Computed values

Compound; System; Functional; Remark; Energy of absorption per F atom from HF gas, releasing ½ H₂ gas (negative for exothermic uptake) [eV]; ΔE relative to on-surface F [eV]
interstitial F atom beneath the tetragonal MoSi₂(112) surface with Si termination; 1.2 F atoms/nm², lowest-energy site within 2.15 Å below the surface; BEEF-vdW on rescaled rev-vdW-DF2 geometries; "the same calculation in rev-vdW-DF2 missed its lab check on pure metals; a host atom moved far off its site"; 2.39; 4.15